Computed values

We ran optB88-vdW on AuCuIn₂Te₄ (I4̄, No. 82) and found that its elastic constant C33 is 54.92 GPa, its elastic constant C44 is 20.01 GPa and its Poisson's ratio (Hill average) is 0.346. We ran DFT (PBEsol) on CaLa₂Te₃ (P3̄m1, No. 164) and found that its elastic constant C33 is 70.28 GPa, its elastic constant C44 is 43.87 GPa, its Poisson's ratio (Hill average) is 0.294, its longitudinal speed of sound in a polycrystal is 3.752 km/s, its transverse speed of sound in a polycrystal is 2.028 km/s and its elastic Debye temperature is 212.0 K. When Ti₂Ta₂AlC₃ (P3m1, No. 156) is calculated with DFT (PBEsol), the elastic constant C33 is 365.2 GPa, the elastic constant C44 is 167.9 GPa and the Poisson's ratio (Hill average) is 0.202. We ran DFT (PBEsol) on Nb₆InS₈ (P3, No. 143) and found that its elastic constant C33 is 231.3 GPa, its elastic constant C44 is 72.75 GPa and its Poisson's ratio (Hill average) is 0.251. We ran DFT (PBEsol) on WZ aluminum arsenide and found that its elastic constant C33 is 147.1 GPa, its elastic constant C44 is 31.05 GPa, its Poisson's ratio (Hill average) is 0.276, its longitudinal speed of sound in a polycrystal is 5.764 km/s, its transverse speed of sound in a polycrystal is 3.208 km/s and its elastic Debye temperature is 374.8 K. Experiment gives AlAs (F-43m) a Poisson's ratio of 0.27 and a longitudinal speed of sound of 5.7 km/s (approximate, derived from GaAs/AlAs superlattice line frequencies with elastic model, along growth axis, Raman folded acoustic phonons). Experiment gives AlAs (cubic, F-43m) a Debye temperature of 417 K (300 K). We ran DFT (PBEsol) on Mg₈Bi (I4/mmm, No. 139) and found that its elastic constant C33 is 57.77 GPa, its elastic constant C44 is 21.79 GPa, its Poisson's ratio (Hill average) is 0.301, its longitudinal speed of sound in a polycrystal is 4.442 km/s, its transverse speed of sound in a polycrystal is 2.371 km/s and its elastic Debye temperature is 276.0 K. When NbRuN (P4/nmm, No. 129) is calculated with DFT (PBEsol), the elastic constant C33 is 450.1 GPa, the elastic constant C44 is 142.4 GPa, the Poisson's ratio (Hill average) is 0.282, the longitudinal speed of sound in a polycrystal is 7.263 km/s, the transverse speed of sound in a polycrystal is 4.000 km/s and the elastic Debye temperature is 583.6 K. We ran DFT (PBEsol) on ZnNbF₆ (P312, No. 149) and found that its elastic constant C33 is 103.2 GPa, its elastic constant C44 is 34.94 GPa, its Poisson's ratio (Hill average) is 0.296, its longitudinal speed of sound in a polycrystal is 4.209 km/s, its transverse speed of sound in a polycrystal is 2.264 km/s and its elastic Debye temperature is 321.1 K. When CrMo₂CN₂ (P6̄m2, No. 187) is calculated with DFT (PBEsol), the elastic constant C33 is 877.8 GPa, the elastic constant C44 is 181.4 GPa, the Poisson's ratio (Hill average) is 0.248, the longitudinal speed of sound in a polycrystal is 8.969 km/s, the transverse speed of sound in a polycrystal is 5.193 km/s and the elastic Debye temperature is 814.9 K. We ran HSE06 hybrid DFT on AuZn₅ (P6̄2m, No. 189) and found that its elastic constant C33 is 142.8 GPa, its elastic constant C44 is 61.56 GPa and its Poisson's ratio (Hill average) is 0.270. When Hf₂VCN₂ (P3m1, No. 156) is calculated with DFT (PBEsol), the elastic constant C33 is 466.5 GPa, the elastic constant C44 is 203.2 GPa, the Poisson's ratio (Hill average) is 0.229, the longitudinal speed of sound in a polycrystal is 6.599 km/s, the transverse speed of sound in a polycrystal is 3.915 km/s and the elastic Debye temperature is 586.2 K. When ordered HfIn₀.₅Al₀.₅ (P4/mmm, No. 123) is calculated with DFT (PBEsol), the elastic constant C33 is 177.8 GPa, the elastic constant C44 is 81.27 GPa, the Poisson's ratio (Hill average) is 0.292, the longitudinal speed of sound in a polycrystal is 4.175 km/s, the transverse speed of sound in a polycrystal is 2.264 km/s and the elastic Debye temperature is 279.3 K. When CaAgCu₄ (I4̄m2, No. 119) is calculated with r2SCAN meta-GGA, the elastic constant C33 is 137.9 GPa, the elastic constant C44 is 33.16 GPa, the Poisson's ratio (Hill average) is 0.355, the longitudinal speed of sound in a polycrystal is 4.380 km/s, the transverse speed of sound in a polycrystal is 2.074 km/s and the elastic Debye temperature is 281.9 K. When HfTaAu (P4/nmm) is calculated with DFT (PBEsol), the elastic constant C33 is 263.0 GPa, the elastic constant C44 is 81.60 GPa, the Poisson's ratio (Hill average) is 0.323, the longitudinal speed of sound in a polycrystal is 3.970 km/s, the transverse speed of sound in a polycrystal is 2.030 km/s and the elastic Debye temperature is 256.4 K. When Co5Te6 (R-3) is calculated with DFT (PBEsol), the elastic constant C33 is 169.7 GPa, the elastic constant C44 is 56.15 GPa, the Poisson's ratio (Hill average) is 0.293, the longitudinal speed of sound in a polycrystal is 4.619 km/s, the transverse speed of sound in a polycrystal is 2.501 km/s and the elastic Debye temperature is 316.6 K. We ran HSE06 hybrid DFT on Ti2V3Fe (R-3m) and found that its elastic constant C33 is 333.4 GPa, its elastic constant C44 is 89.74 GPa and its Poisson's ratio (Hill average) is 0.318. When MgCdTe2 (I-42d) is calculated with r2SCAN meta-GGA, the elastic constant C33 is 50.15 GPa, the elastic constant C44 is 19.32 GPa, the Poisson's ratio (Hill average) is 0.341, the longitudinal speed of sound in a polycrystal is 3.478 km/s, the transverse speed of sound in a polycrystal is 1.708 km/s and the elastic Debye temperature is 175.4 K. When WPt9In2 (P4/mmm) is calculated with DFT (PBEsol), the elastic constant C33 is 323.4 GPa, the elastic constant C44 is 101.2 GPa and the Poisson's ratio (Hill average) is 0.341. When CaCuBi (P6₃mc, No. 186) is calculated with DFT (PBEsol), the elastic constant C33 is 61.34 GPa, the elastic constant C44 is 43.43 GPa, the Poisson's ratio (Hill average) is 0.235, the longitudinal speed of sound in a polycrystal is 3.650 km/s, the transverse speed of sound in a polycrystal is 2.147 km/s and the elastic Debye temperature is 249.3 K. When Sr₅MgIn₄ (P4/mmm, No. 123) is calculated with DFT (PBEsol), the elastic constant C33 is 38.10 GPa, the elastic constant C44 is 29.82 GPa and the Poisson's ratio (Hill average) is 0.269. When BaPd₃Ga₄ (P4/mmm, No. 123) is calculated with HSE03, the elastic constant C33 is 97.10 GPa, the elastic constant C44 is 21.36 GPa and the Poisson's ratio (Hill average) is 0.392. We ran DFT (PBEsol) on Sc4TiIn5 (P4/mmm) and found that its elastic constant C33 is 124.2 GPa, its elastic constant C44 is 67.74 GPa, its largest spin moment on one atom is 0.354 μB, its Poisson's ratio (Hill average) is 0.256, its longitudinal speed of sound in a polycrystal is 4.728 km/s and its transverse speed of sound in a polycrystal is 2.709 km/s. We ran DFT (PBEsol) on Sc₆GaN₇ (I4/mmm, No. 139) and found that its elastic constant C33 is 402.8 GPa, its elastic constant C44 is 162.5 GPa and its Poisson's ratio (Hill average) is 0.203. When Mo4Ni3 (P6/mmm) is calculated with DFT (PBEsol), the elastic constant C33 is 548.9 GPa, the elastic constant C44 is 95.33 GPa and the Poisson's ratio (Hill average) is 0.331.